Within RPBE at r2SCAN's lattice, the (P_Si + La_Zr) complex in zircon-type ZrSiO4 (charge -2, C1 symmetry, atom: the defect's P, with 3 O and 1 Si as neighbours) is found to have a highest single-atom vibrational wavenumber with all other atoms frozen of 720 1/cm.
The (V_S + Ta_W) complex in tungstenite (WS2) (space group P63/mmc) (2H polytype, at the measured lattice, charge -1, atom: Ta with 5 S at 2.41 to 2.44 Å and 2 W at 3.04 Å, part of the defect) was studied in r²SCAN, where its QTAIM atomic charge of Ta in the ground state equals 1.57 e.
B on Ga's site next to interstitial Ga in wurtzite GaN (space group P63mc) (charge 0, Cs symmetry) was studied in PBEsol at r2SCAN's lattice, where its boron–nitrogen bond distance in the defect center equals 1.327 Å.
Within RPBE at r2SCAN's lattice, the (N_Se + Al_Zn) complex in zinc-blende ZnSe (charge 0, C3v symmetry, local vibrational mode: the 3rd highest of 4) is found to have a harmonic mode frequency ω (64-site supercell, Brillouin zone sampled at one point) of 327 1/cm.
Within HSE06 on r2SCAN geometries, an O atom (bonded to 3 In; 2.70 Å from the defect) at an O vacancy holding two H (charge 0; as two H on metals; the missing O was bonded to 2 In and 2 Zn; nearest metals In at 2.1 Å, Zn at 2.3 Å, In at 2.4 Å, Zn at 2.6 Å and Zn at 3.7 Å) in a-In–Ga–Zn–O with cation ratio In:Ga:Zn = 5:1:3 (remark: such values missed their lab check; a learned potential made the glass) is found to have a nuclear quadrupole coupling constant C_Q of ¹⁷O of 5.15 MHz.
Within r2SCAN+rVV10, atomic N adsorbed on fluorinated bixbyite In2O3(111), with 10.1 F per nm² (θ = 0.56 nm⁻²) (remark: the gap nearly closes, so it's sensitive to the cell and method; one of several forms of this termination; a bond of the surface opens) is found to have a sum of the net atomic Bader charges over the adsorbate of -0.17 e, an adsorption-induced change in vacuum level, ΔE_vac of -0.30 eV and an absolute value of the Hirshfeld magnetic moment on the adsorbate of 0.91 μ_B.
The (H_i + Y_Ge) complex in alpha-quartz GeO2 (space group P3121) (charge +1, spin 1/2, about C1 symmetry, nucleus: O with 1 Ge at 1.79 Å and 1 Y at 3.03 Å, with the most spin) was studied in HSE06 (remark: a lower, rearranged state exists), where its ¹⁷O principal hyperfine coupling constant (smallest in magnitude) equals 98.2 MHz, its oxygen-17 hyperfine interaction tensor eigenvalue with the middle absolute value equals 102 MHz, its ¹⁷O A-tensor eigenvalue of largest magnitude equals -313 MHz and its core-polarization contribution to the ¹⁷O isotropic hyperfine coupling constant equals 117 MHz.
Within PBEsol on r2SCAN+rVV10 geometries, (0001)-oriented wurtzite Al0.86B0.14N between shorted (111)-oriented molybdenum electrodes (8 cation layers, cation-ordered alloy with the minority species in zigzag chains, body-centered cubic Mo strained into lattice match with the film, sharp-interface monodomain model) (remark: the same calculation in r2SCAN+rVV10 missed its lab check; includes any change in the interface's bonding) is found to have a switching-induced shift of the electron injection barrier (P away from minus toward the electrode) of 0.70 eV.
Within rev-vdW-DF2, Mg_5 cluster on the clean InP(110) surface (unreacted on the surface) (remark: the same calculation in r2SCAN+rVV10 missed its lab check; a larger cell may hold a lower, longer shape; the flat form isn't level) is found to have an energy difference between heaped or upright and flat-lying structures (former minus latter) of 0.70 eV.
gaseous Si(NMe2)(OMe)2 (name: (dimethylamido)dimethoxosilicon) was studied in binary-encounter-Bethe (BEB) theory on G0W0 levels//ωB97X-D3(BJ) (remark: this method missed its lab check), where its σ_max (total electron-impact ionization) equals 21.3 Å².
The (Ta_Zr + Si_Zr) complex in monoclinic ZrO2 (space group P21/c) (charge 0, spin 1/2, about C1 symmetry, nucleus: Ta with 7 O at 1.95 to 2.27 Å, part of the defect, 3.74 Å from the atom with the most spin) was studied in PBEsol on HSE06 geometries (remark: transition-metal guests' couplings missed their lab check; this charge is never the stable one; the isotropic part lacks core polarization), where its anisotropic hf constant b(¹⁸¹Ta) (defined by A∥ = a + 2b) equals -1.61 MHz.
Within r2SCAN+rVV10, the reaction O-TaCl4* + AlHMe2 → O-TaHCl3* + AlMe2Cl (ligand swap with a co-reactant; following O-H* + TaCl5 → O-TaCl4* + HCl; the grafted Ta is bonded to one O and one OH of the surface) on α-cristobalite SiO2(101) terminated by 4.9 non-geminal single silanol groups per nm² (1.63 nm² supercell) (remark: not checked against measurements; the saddle may be that of another motion) is found to have an E_a (relative to the adsorbed state) of 0.59 eV, a ΔE_TS with reactants at infinite separation as reference of -0.80 eV, a reverse barrier height with respect to the products in their adsorbed state of 0.84 eV and an overall reaction barrier, maximum energy rise from any state to a subsequent state, including product desorption of 1.28 eV.
He diffusing interstitially in NiSi2 (space group Fm-3m) (via He–Si kick-out, He partial pressure 1 bar, dilute limit with compound formation ignored) was studied in r2SCAN+rVV10 + harmonic transition-state theory on rescaled r2SCAN geometries and vibrations (remark: not checked against measurements; a lower path may have been missed), where its log10 permeability in atoms/(m·s) at 100 °C equals -53.8, its log10 permeability in atoms/(m·s) at 400 °C equals -22.4 and its log10 permeability in atoms/(m·s) at 800 °C equals -7.8.
A surface Mo atom (bonded to 10 Mo, and to O of the adsorbate; 0.2 Å above the adsorbate-free surface's top heavy atom; one of 3 alike) beside intact adsorbed Hf(OEt)4 on bare Mo(110) surface (θ = 0.65 nm⁻²) was studied in r2SCAN on r2SCAN+rVV10 geometries, where its Q_Bader of Mo (ground state) equals 0.29 e, its Bader charge of Mo with the core hole (hole charge included) equals -0.16 e and its max–min spread in initial-state Mo 3d5/2 chemical shifts among like atoms equals 0.20 eV.
An O atom (bonded to 1 Ga and 2 Zn at 1.79 to 1.89 Å) in amorphous Ga-Zn oxide (Ga:Zn = 1:1) (defect-free, quenched sample 8) was studied in HSE06 on r2SCAN geometries (remark: such values missed their lab check; a learned potential made the glass), where its nuclear quadrupole coupling constant C_Q of ¹⁷O equals 4.63 MHz.
Within B2GP-PLYP-D3(BJ)//ωB97X-D3(BJ), the gas-phase dissociative electron attachment e⁻ + YEt2(NH2) → YEt(NH2) + C2H5⁻ (remark: not checked against measurements) is found to have a 0 K thermochemical threshold energy of 3.01 eV.
An O atom (neighbours Zn at 2.01 Å (which has 4 O), In at 2.03 Å (4 O), In at 2.10 Å (5 O)) in a-In–Ga–Zn–O with cation ratio In:Ga:Zn = 2:1:2 (undefected host, quenched structure no. 6) was studied in r2SCAN ΔSCF (remark: not checked against measurements; a learned potential made the glass), where its oxygen 1s core-level binding energy minus its mean value in the film without defects equals -0.48 eV.
Within B2GP-PLYP-D3(BJ)//ωB97X-D3(BJ), gaseous V(vinyl)Cl3 (name: trichloro(vinyl)vanadium) (remark: not checked against measurements; this method's vertical and adiabatic electronic energies are in an impossible order, so at least one is poor) is found to have a VIE of 8.16 eV and an adiabatic ionization energy (AIE) including structural rearrangement of the cation of 8.78 eV.
An O atom (bonded to 1 In, 1 Ga and 1 Zn; 3.29 Å from the defect) at an O vacancy holding two H (charge +2; as one H on metal and a hydroxyl; the missing O was bonded to 3 In and 1 Zn; nearest metals In at 2.1 Å, In at 2.3 Å, Zn at 2.3 Å, In at 2.6 Å and Ga at 3.3 Å) in a-In–Ga–Zn–O with cation ratio In:Ga:Zn = 4:1:1 was studied in r²SCAN (remark: not checked against measurements; a learned potential made the glass; without the cell's charged background, about 0.2 eV higher per unit of positive charge; with the core hole its sign may differ), where its initial-state contribution to the O 1s binding energy shift from the average over O atoms in the defect-free film equals 0.16 eV and its O 1s BE shift (initial state only, same atom, defective minus pristine) equals 0.06 eV.
Within harmonic transition-state theory on RPBE//rev-vdW-DF2, the reaction Ru(Me-amd)2(CO)2* → Ru(Me-amd)2(CO)* + CO* on Ru(0001) precovered with 4.4 C2H5 per nm² (1.59 nm² cell, Me-amd: N,N'-dimethylacetamidinate) (remark: the barrier may be too high, as the path starts above the reactants' lowest state; the layer rearranges into a higher form than its reference, and a lower one may exist; the search may have missed a lower arrangement of the layer; may be too fast, as any rise to the separated fragments isn't counted) is found to have a log10(reaction probability per collision from the gas) at 300 °C, site blocking by the layer ignored of -39.7.
Within RPBE, an isolated W adatom on 2 ML of pseudomorphic Zn on Cu(100) (remark: the same calculation in r2SCAN+rVV10 missed its lab check on metal adatoms; the adatom is metastable, as it's lower once it enters or rearranges the surface; the adatom is partly embedded, or the surface buckles under it; functionals disagree on its spin; the added element's arrangement is assumed) is found to have an adatom adsorption energy, E_ads = E(slab+atom) − E(slab) − E(atom) of -3.575 eV.
A Ga atom (bonded to 4 O; 3.59 Å from the defect) at an O vacancy holding two H (charge +2; as one H on metal and a hydroxyl; the missing O was bonded to 1 In and 2 Ga; nearest metals Ga at 1.9 Å, In at 2.2 Å, Ga at 2.5 Å, Ga at 2.8 Å and Ga at 3.6 Å) in amorphous oxide of In and Ga in the atomic ratio 1:2 was studied in LAK on r2SCAN geometries (remark: such values missed their lab check; a learned potential made the glass; the sign means little, as η is near 1), where its ⁷¹Ga C_Q equals -15.6 MHz.
Within HSE06 on r2SCAN geometries, a Ga atom (bonded to 4 O at 1.82 to 1.89 Å) in amorphous oxide of In and Ga in the atomic ratio 3:1 (undefected host, quenched structure no. 8) (remark: such values missed their lab check; a learned potential made the glass) is found to have a ⁷¹Ga C_Q of -21.9 MHz.
The (N_O + Ge_Y) complex in bixbyite Y2O3 (ground-state configuration in each charge state) was studied in DD-r2SCAN (remark: the supercell may bias an open shell's anisotropy; not checked against measurements), where its lowest principal value of the elastic dipole tensor for q = +1, E_F = E_VBM (positive = expansive) equals -11.1 eV, its elastic dipole P_mid (intermediate eigenvalue, positive for outward expansion of the crystal), charge +1, E_F = VBM equals -8.2 eV and its largest principal value of the elastic dipole tensor in charge state +1 with the Fermi level at the VBM (positive for lattice expansion) equals -5.4 eV.
Within HSE06 on r2SCAN geometries, an O atom (bonded to 1 Ga and 3 Zn; 2.84 Å from the defect) at an O vacancy (charge 0; the missing O was bonded to 1 Ga and 2 Zn; nearest metals Ga at 1.5 Å, Zn at 1.5 Å, Zn at 1.8 Å, Ga at 3.1 Å and Zn at 3.2 Å) in amorphous Ga-Zn oxide (Ga:Zn = 1:5) (remark: such values missed their lab check; a learned potential made the glass) is found to have a nuclear quadrupole coupling constant C_Q of ¹⁷O of -3.43 MHz.
Within PBE0-D3(BJ)/SMD//B3LYP-D4, the wet-etch scission of the Si-Si bond of the phosphorus-doped silicon model cluster SiF3-SiH2PH2 by OH⁻ (associative pathway, 3 additional explicit waters, etchant concentration 1 mol/L) (remark: this method missed its lab check; in ωB97M-V/SMD it lies below a neighboring minimum, so is no barrier from that side) is found to have a G(TS3, 2 H transfers) − ΣG(isolated reactants) at 25 °C of -14.3 kJ/mol.
A B atom (in B2H6; bonded to 4 H) of reacted B2H6 (rearranged) on OH-terminated m-HfO2(001) (7.6 bridging OH nm⁻²) (θ = 0.95 nm⁻²) was studied in HSE06 ΔSCF on r2SCAN+rVV10 geometries (remark: not checked against measurements; other products may be lower), where its B 1s core-level shift (CLS) from the line of B with bonds to 4 H and to B in gas-phase B2H6 equals -3.15 eV.
Rh impurity in ZrN (space group Fm-3m) (chemical potentials bounded by the elemental phases or spontaneous vacancy formation, competing compounds not considered) was studied in PBEsol on r2SCAN geometries (remark: not checked against measurements), where its equilibrium activation energy for diffusion by the interstitial mechanism, relative to its most stable site (Zr-rich limit) equals 5.89 eV and its equilibrium activation energy for diffusion by the interstitial mechanism, relative to its most stable site (N-rich limit) equals 7.09 eV.
polar orthorhombic (Pca21) ZrO2 with Sc on 12.5% of the cation sites and compensating vacancies on 3.12% of the O sites ((001) film at 0% biaxial strain, one quasi-random Zr28Sc4O62 cell, single domain, axis 1 the long one and 3 along the polarization as counted from fluorite) was studied in r2SCAN+rVV10 (remark: not checked against measurements), where its stiffness tensor element c11 equals 312 GPa, its stiffness tensor element c22 equals 389 GPa, its stiffness tensor element c33 equals 399 GPa, its stiffness tensor element c23 equals 134 GPa, its stiffness tensor element c13 equals 103 GPa and its stiffness tensor element c12 equals 141 GPa.
Within r2SCAN molecular dynamics, one impact of a neutral 15 eV Ar atom on bare W(110) plus 14.2 F/nm² (at normal incidence, aiming point 0.1 Å from the highest-lying atom (F), impact line 0.08 Å from F 1.6 Å higher than the top and 1.37 Å from W at the top, slab temperature 0 K) (remark: not checked against measurements; one trajectory, not a mean) is found to have a final translational energy E_f of scattered Ar of 3.18 eV, an energy ratio E_1/E_0 of the scattered Ar projectile of 21.2 %, an outgoing angle of the reflected argon atom with respect to the surface normal of 30 degrees and an angle through which the reflected Ar projectile is deflected from its original direction of 150 degrees.
The reaction I* + H* → HI(g) (recombinative desorption) at an adatom and the nearest rest atom (Si-I and Ge-H) on otherwise clean Si(111)-2×2 with adatoms (1.54 nm² cell) was studied in r2SCAN+rVV10 (remark: this method missed its lab check on barriers; no saddle was found), where its activation barrier equals 2.27 eV.
Sb migration by the interstitial mechanism in Mo3Si (space group Pm-3n) was studied in optB86b-vdW on r2SCAN geometries (remark: not checked against measurements), where its migration barrier in all three dimensions equals 3.01 eV, its dissolution energy of Sb at the rate-limiting saddle point (reference: bulk antimony) equals 10.44 eV, its true interstitial energy above the ground-state configuration on a host lattice site equals 1.87 eV and its activation energy for migration as a true interstitial, with no stop on a host atom's site equals 1.13 eV.